{"compound": "Rh4PtV3", "space_group": "Amm2, No. 38", "method": "BEEF-vdW", "remark": "doubtful: it includes the strain energy of another functional's geometry", "heat of formation [eV/atom]": -0.36}
{"compound": "ordered Ga0.5Al0.5Cl2", "space_group": "P2_1/c, No. 14", "method": "DFT-HSE06", "calculated widest DOS gap near the Fermi level EF [eV]": 5.253, "calculated energy separation between the highest filled and lowest empty states [eV]": 5.253}
{"compound": "WTaN", "space_group": "P3m1, No. 156", "system": "(11-20) slab, film 6.1 angstroms in thickness", "method": "PET-OMAD-S (machine-learned potential)", "surface energy σ [J/m²]": 2.52}
{"compound": "CrTiHf3N4", "space_group": "Cm, No. 8", "method": "DFT-PBEsol", "cell volume per atom [Å³ per atom]": 11.3}